With hybrid DFT (HSE06), we obtain for BaSi$_{6}$N$_{8}$ (Imm2, No. 44) a calculated least direct gap of 4.93 eV.